First-principles data

CsNaLi2Se2 (P4mm) | mBEEF | electron effective mass m* 0.37 mₑ
monoclinic Sc2InBN4 (Pm) | WC | electron effective mass m* 0.20 mₑ
HfAuAl (F-43m) | WC | electron effective mass m* 0.30 mₑ
triclinic CsSnTe2S (P1) | r²SCAN | electron effective mass m* 0.38 mₑ
triclinic Ca3SnGe2Te6 (P1) | optB88-vdW (remark: doubtful) | electron effective mass m* 0.24 mₑ
Al5As4Sb (I-4) | GGA-PBEsol (remark: doubtful) | electron effective mass m* 0.31 mₑ
rhombohedral Cd7S5Se2 (R3m) | GAM | electron effective mass m* 0.14 mₑ
monoclinic Bi2OTe2 (C2/m) | HSE06+D3(BJ) | electron effective mass m* 0.14 mₑ